Calculated properties

Calculations on the (20-21) surface of MnFeAs [P-62m] with DFT-r2SCAN yield a surface formation energy of 1.0 J m⁻². Calculations on K$_5$Na$_3$Ta$_5$Nb$_3$O$_{24}$(011) [P1] with DFT-r2SCAN yield a surface formation energy of 1.2 J m⁻². With r2SCAN+rVV10, we obtain for HoNiIn$_5$(001) [P4/mmm] (non-spin-polarized) a surface formation energy of 1.1 J m⁻². With r2SCAN+U, we obtain for natrochalcite-type NaNi$_2$H$_3$S$_2$O$_{10}$(001) a surface formation energy of 0.4 J m⁻². With DFT-r2SCAN, we obtain for the (210) surface of half-Heusler TiPdSn [F-43m] a surface formation energy of 1.7 J m⁻². With DFT-r2SCAN, we obtain for Fe$_5$Pt(111) [Cmmm] a surface formation energy of 2.4 J m⁻². Calculations on CsCuSe$_2$(10$\bar{1}$) [P2$_1$/c] with DFT-r2SCAN (remark: perhaps lowered by a distortion) yield a surface formation energy of 0.2 J m⁻². Calculations on the (221) surface of Tc3Ru [Pm-3m] with DFT-r2SCAN yield a surface formation energy of 2.7 J m⁻². Calculations on the (101) surface of La2ZnO4 [Pnma] with DFT-r2SCAN yield a surface formation energy of 0.7 J m⁻². Calculations on Ti$_2$CdC(0001) [P6$_3$/mmc] with DFT-PBEsol yield a surface formation energy of 1.6 J m⁻². Calculations on ZnSnSbP(021) [Cc] with DFT-r2SCAN yield a surface formation energy of 0.6 J m⁻². Calculations on the (100) surface of CsVTeO6 [Imma] with DFT-r2SCAN yield a surface formation energy of 0.6 J m⁻². With DFT-r2SCAN, we obtain for Sr$_3$Zn$_2$(010) [Cmmm] a surface formation energy of 0.4 J m⁻². Calculations on BaRhPb(201) [Pnma] with r2SCAN+rVV10 yield a surface formation energy of 0.8 J m⁻². With DFT-r2SCAN, we obtain for the (311) surface of Ba2InSbO6 [Fm-3m] (remark: may be polar) a surface formation energy of 1.4 J m⁻². With DFT-r2SCAN, we obtain for an orthorhombic TaNbCu2Al2(211) slab [Amm2, orthorhombic] a surface formation energy of 2.5 J m⁻².